crystal & space group & system & functional & remark & result \\
\hline
rhombohedral LaCuPO & R-3m, No. 166 & - & WC & - & near-Fermi-level density of states (DOS, window half-width ≈ 0.2 eV) 0.473 states/eV per atom \\
Nb4W2CoNi & R-3m & +2% biaxial strain in the (0001) plane & r2SCAN & - & near-Fermi-level density of states (DOS, window half-width ≈ 0.2 eV) 0.808 states/eV per atom; near-EF spin polarization 2.96 %; max. atomic spin moment ms 1.678 μ_B; elastic strain energy 10.32 meV atom⁻¹; average in-plane stress (tensile positive) 5.654 GPa \\
cubic Zn3CuS4 & P-43m, No. 215 & ε_[111] = +1%, uniaxial & HSE06 & - & near-Fermi-level density of states (DOS, window half-width ≈ 0.2 eV) 0.452 states/eV per atom \\
cubic Mo2CoGe & F-43m, No. 216 & - & WC & - & near-Fermi-level density of states (DOS, window half-width ≈ 0.2 eV) 0.732 states/eV per atom; average Fermi velocity 2.776 10⁵ m/s; near-EF spin polarization 59.42 %; max. atomic spin moment ms 0.729 μ_B \\
monoclinic Ti5In2 & C2/m, No. 12 & ε_[001] = -2%, uniaxial & vdW-DF-C09 & - & near-Fermi-level density of states (DOS, window half-width ≈ 0.2 eV) 1.062 states/eV per atom \\
B2 nickel monoaluminide & - & - & HSE03 & - & near-Fermi-level density of states (DOS, window half-width ≈ 0.2 eV) 0.308 states/eV per atom; average Fermi velocity 9.887 10⁵ m/s \\
monoclinic AuSb & P2_1/m, No. 11 & - & BLYP & - & near-Fermi-level density of states (DOS, window half-width ≈ 0.2 eV) 0.432 states/eV per atom; average Fermi velocity 10.31 10⁵ m/s \\
Au2InBi & P4/mmm & -0.75% uniaxial strain along [100] & PBEsol+D3 & - & near-Fermi-level density of states (DOS, window half-width ≈ 0.2 eV) 0.437 states/eV per atom; average Fermi velocity 9.890 10⁵ m/s \\
orthorhombic Ag2In2GaSn3 & C222, No. 21 & (100) plane strained biaxially by +1% & HSEsol & doubtful: it relaxed to a cell whose proportions differ from the given one's by over 8% & near-Fermi-level density of states (DOS, window half-width ≈ 0.2 eV) 0.329 states/eV per atom; elastic strain energy 0.598 meV atom⁻¹; average in-plane stress (tensile positive) 0.666 GPa \\
tetragonal BaLaFeTaO6 & I-4, No. 82 & ε_[100] = -1.6%, uniaxial & r2SCAN & doubtful: the cells may be in different spin or electronic states, so their differences needn't come from the stated change & near-Fermi-level density of states (DOS, window half-width ≈ 0.2 eV) 0.324 states/eV per atom; max. atomic spin moment ms 3.583 μ_B \\
tetragonal WAlGe & I4mm, No. 107 & - & LDA & - & near-Fermi-level density of states (DOS, window half-width ≈ 0.2 eV) 0.480 states/eV per atom; average Fermi velocity 3.669 10⁵ m/s \\
orthorhombic IrPt3Cu2Al3 & Pmm2, No. 25 & - & HSE06 & - & near-Fermi-level density of states (DOS, window half-width ≈ 0.2 eV) 0.284 states/eV per atom \\